crystal  space group  theory  result
Li3Cr2NpS6  C2/m  r2SCAN meta-GGA  effective mass of holes in the b direction 1.9 m₀; effective hole mass along a direction 3° from the a axis 5.3 m₀; hole eff. mass (3° from ab-plane normal) 24 m₀
Ag2Mn2Fe(PO4)3  C2  r2SCAN+U  mh* at 13° from [10−1] 3.6 m₀; mh* at 23° from [101] 11 m₀; effective mass of holes in the b direction 37 m₀
Na2CdNiF6  P2_1/c  r2SCAN+U  effective mass of holes in the b direction 1.2 m₀; effective mass of holes in the a direction 1.5 m₀; effective hole mass along the ab-plane normal 45 m₀
MnGe2Br6  C2/m  r2SCAN+U+rVV10  hole mass 14° off the bc-plane normal 0.72 m₀; effective mass of holes in the b direction 1.7 m₀; mh* (14° from c) 2.9 m₀